Computed values

Compound	Symmetry	Case	Functional	Remark	Result
Hf₂N₂ClBr	R3m	sheet, number of layers: 1	PBE+D3(BJ)	doubtful	conduction band minimum below the vacuum level 4.11 eV
KGdO₂	R3̄m	(112̄0)-oriented surface, 3.5 Å thick layer	GGA-PBEsol	-	avg. NN distance r_NN 2.223 Å; distance between the top and bottom atomic planes of the slab 1.935 Å; smallest interatomic separation 2.098 Å